DFT results

formula, space group, functional, mean atomic volume [Å³ per atom]
MnPdCl6, P-31m, r²SCAN+U+rVV10, 24.6
SrPbRu2O6, I4/mmm, r2SCAN, 12.3